reaction Al(Me-amd)(C2H5)2* → Al(C2H5)2* + Me-amd* on Al/Cu-terminated θ-CuAl2(101), Me-amd: N,N'-dimethylacetamidinate; RPBE//rev-vdW-DF2 (remark: this method puts whole depositions too far uphill); reaction energy (each species adsorbed separately) -0.06 eV
InGaZnO4 in the amorphous state, reaction Ga-O + H2O → Ga-OH + H-O of one molecule with one Ga-O bond, at one 1.84 Å bond picked for a low transition state and for a low product, with the attacked Ga bonded to 4 O, and the leaving O to 2 Ga and 1 Zn at angles of 111° and 123° to the bond; r²SCAN+rVV10 (remark: this method missed its lab check on reaction energies; a learned potential made the glass; other bonds change too; the search is unsure in glasses with a metal; the molecule splits at another bond first; the attacked bond doesn't fully break); reaction energy (from the free gas and the empty glass, negative if favourable) -0.90 eV
decomposition of SiH3Cl* to SiH3* + Cl* over silicon-terminated tetragonal WSi2(112) with preadsorbed oxygen (12.9 atoms/nm²), supercell area of 1.24 nm²; RPBE//rev-vdW-DF2 (remark: not checked against measurements; the surface itself rearranges; it may split as it lands; may include a further rebuilding of the surface); reaction energy (each species adsorbed separately) -0.14 eV
hydroxylated (101) surface of α-cristobalite SiO2, 4.9 OH nm⁻², all single silanols, reaction O-H* + O-ZrCl3* → (O)2ZrCl2* + HCl (later ligand exchange; following O-H* + ZrCl4 → O-ZrCl3* + HCl; the grafted Zr is bonded to one O and one OH of the surface), 1.63 nm² supercell; RPBE//r²SCAN+rVV10 (remark: not checked against measurements); reaction energy (to the separated products) 0.24 eV; reaction energy (to the adsorbed products, before desorption) 0.37 eV; desorption energy of the gaseous product -0.13 eV
Si32P4O74 model of phosphosilicate glass with one phosphorus atom per eight silicon atoms, reaction P-O + HBr → P-Br + H-O of one molecule with one P-O bond, single representative site, bond length 1.55 Å, bond angle 152° at the leaving O, nearest neighbors 4 O for the attacked P and 1 P and 1 Si for the leaving O; PBE0-D3(BJ) on r²SCAN+rVV10 geometries (remark: the same calculation in r2SCAN+rVV10 missed its lab check on reaction energies; the glass is a bond-switching model); reaction energy (from the free gas and the empty glass, negative if favourable) 1.18 eV
cyclo[C(CH2)CHCHCHCH]* + * → cyclo[C(CH)CHCHCHCH]* + H* over Ir(100); r²SCAN+rVV10//rev-vdW-DF2 (remark: not checked against measurements); reaction energy (each species adsorbed separately) 0.04 eV
Al2SiO5 in the amorphous state, reaction Si-O + H2 → Si-H + H-O of one molecule with one Si-O bond, for one representative 1.61 Å Si–O bond, attacked Si coordinated by 4 O, leaving O by 2 Si, Si–O–Si angle 144°; r²SCAN+rVV10 (remark: this method missed its lab check on reaction energies; a learned potential made the glass; the search is unsure in glasses with a metal); reaction energy (from the free gas and the empty glass, negative if favourable) 1.52 eV
bare (111) facet of bixbyite-structured In2O3, ligand transfer O* + SOBr2 → O-SOBr* + Br*, which hands Br to a top In atom (originally bonded to 5 O), 1.78 nm² supercell; rev-vdW-DF2//r²SCAN+rVV10 (remark: not checked against measurements; the ligand ends on another atom); reaction energy (from the separated reactants to the product, at the best site found) -2.43 eV
Cl-terminated m-HfO2(-111) (9.2 Cl nm⁻²), ligand transfer Cl* + HBr → Br* + HCl, which hands Br to a top Hf atom (originally bonded to 4 O and 3 Cl), 1.31 nm² supercell; ωB97M-V//r²SCAN+rVV10 (remark: not checked against measurements; a far lower form of the product probably exists; includes the strain of a crowded layer); reaction energy (from the separated reactants to the separated products) 0.04 eV; reaction energy (from the separated reactants to the adsorbed products, before desorption) -0.20 eV; desorption energy of the gaseous product 0.24 eV
the reaction SiCl3CH3* → CH3* + SiCl3* on Co(0001); r²SCAN+rVV10//rev-vdW-DF2 (remark: not checked against measurements); reaction energy (each species adsorbed separately) -0.81 eV
reaction Al(N(CH3)2)2(dmap)* → Al(N(CH3)2)(dmap)* + N(CH3)2* on Al/Cu-terminated η2-CuAl(001) (axes b < c < a), dmap: 1-dimethylamino-2-propoxide; RPBE//rev-vdW-DF2 (remark: this method puts whole depositions too far uphill); reaction energy (each species adsorbed separately) -0.27 eV
the reaction CH3CH(CH3)NCHCH3* → CH3CH(CH3)NCCH3* + H* on Al-terminated Ni2Al3(10-11); RPBE//rev-vdW-DF2 (remark: not checked against measurements); reaction energy (each species adsorbed separately) 0.26 eV
clean TiO2-terminated (001) surface of tetragonal SrTiO3, etch step SOCl2(g) → 2 Cl (each on 1 Ti) + SO (on 2 O and 1 Ti) (SOCl2 breaking its S-Cl bond), 1.21 nm² supercell; rev-vdW-DF2//r²SCAN+rVV10 (remark: not checked against measurements); reaction energy (from the separated reactants to the product) -3.14 eV
amorphous Ga2O3, reaction Ga-O + NH3 → Ga-NH2 + H-O of one molecule with one Ga-O bond, at one 1.84 Å bond picked as typical, with the attacked Ga bonded to 4 O, and the leaving O to 3 Ga at angles of 114° and 114° to the bond; rev-vdW-DF2 on r²SCAN+rVV10 geometries (remark: the same calculation in r2SCAN+rVV10 missed its lab check on reaction energies; a learned potential made the glass; other bonds change too; the search is unsure in glasses with a metal; the attacked bond doesn't fully break; includes a lasting rearrangement of the glass); reaction energy (from the free gas and the empty glass, negative if favourable) 0.98 eV
W(110) surface reaction step Al(CH3)2(s) + WCl6(s) → Al(CH3)2Cl(s) + WCl5(s), with (s) denoting an adsorbed surface species; RPBE//rev-vdW-DF2 (remark: this method puts whole depositions too far uphill); reaction energy (each species adsorbed separately) -2.91 eV
La2Si2O7 in the amorphous state, reaction La-O + H2S → La-SH + H-O of one molecule with one La-O bond, single site chosen for a low-energy TS and product: bond length 2.64 Å, La under attack bound to 9 O, departing O bound to 3 La with angles of 95° and 138° to that bond; rev-vdW-DF2 on r²SCAN+rVV10 geometries (remark: the same calculation in r2SCAN+rVV10 missed its lab check on reaction energies; a learned potential made the glass; other bonds change too; the search is unsure in glasses with a metal; the attacked bond doesn't fully break); reaction energy (from the free gas and the empty glass, negative if favourable) -0.99 eV
Ta(110) with 3.3×10¹⁴ cm⁻² Cl adsorbed on the terrace, etch step *TaOCl2 + *Cl → TaOCl3(g) (the Ta is an adatom, and takes Cl from the terrace), 1.23 nm² supercell; rev-vdW-DF2//r²SCAN+rVV10 (remark: not checked against measurements); reaction energy (to the separated products) 4.39 eV; reaction energy (to the adsorbed products, before desorption) 0.79 eV; desorption energy of the gaseous product 3.59 eV; reaction energy (to the adsorbed product in its lowest form found) 0.49 eV; desorption energy of the gaseous product (from its lowest adsorbed form found) 3.90 eV
SiF3I(ads) → SiF3(ads) + I(ads) on clean Si-terminated ZrSi2(021), axes c < a < b; rev-vdW-DF2 (remark: not checked against measurements); reaction energy (each species adsorbed separately) -1.77 eV
otherwise clean GaAs(001) surface in its c(4×4)α reconstruction, reaction C(CH3)3* → H* + CH2C(CH3)2(g) (β-hydride elimination; the group's β H atom goes to a surface Ga atom that is two bonds from its site) at the two atoms of one dimer (Ga-C(CH3)3 and bare As), central dimer of the block, 1.28 nm² surface cell; RPBE//r²SCAN+rVV10 (remark: not checked against measurements); reaction energy (to the separated products) 0.86 eV; reaction energy (to the adsorbed products, before desorption) 0.80 eV; desorption energy of the gaseous product 0.06 eV
NiSi(010) surface step CH3CCH2(ad) → CH3CCH(ad) + H(ad) (Ni/Si-terminated, cell edges b < a < c); rev-vdW-DF2 (remark: not checked against measurements); reaction energy (each species adsorbed separately) -0.19 eV
the reaction Ti(N(CH3)2)Cl2* → Ti(N(CH3)2)Cl* + Cl* on Si-terminated C49-TiSi2(021) (axes a < c < b); r²SCAN+rVV10//rev-vdW-DF2 (remark: this method puts whole depositions too far uphill); reaction energy (each species adsorbed separately) -0.66 eV
Si(111) whose top-layer Si atoms each carry one Br, etch step (*Si)3SiBr + Br(g) → (*Si)2SiBr2 + *Si• (Br• breaking the Si-Si back bond), 1.15 nm² supercell; r²SCAN+rVV10 (remark: not checked against measurements; the product isn't quite the equation's; without the halogen atom's spin-orbit coupling); reaction energy (from the separated reactants to the product, at the best site found) 1.42 eV
elementary step N2O* → NO* + N* on EtCp-covered Rh(111) (1.9 EtCp nm⁻²), supercell area of 1.57 nm²; r²SCAN+rVV10//rev-vdW-DF2 (remark: not checked against measurements; the slab's lower magnetic state isn't used); reaction energy (each species adsorbed separately) -1.83 eV
CH3OH* → CH3O* + H* on Mo(321) already carrying 3.6 × 10¹⁴ N(CH3)2/cm², supercell area of 1.11 nm²; rev-vdW-DF2 (remark: not checked against measurements); reaction energy (each species adsorbed separately) -1.82 eV